Calculated properties

HSE06 gives an antimony-on-gallium substitution in beta-Ga2O3 [C2/m] (charge +1, spin 1/2, on the Ga site with 6 O at a mean 2.00 Å, about Cs symmetry, nucleus: Sb with 6 O at 2.05 to 2.17 Å, part of the defect and with the most spin) (remark: this charge is never the stable one) a f-orbital spin population in the atom's PAW sphere of 0.001 electrons.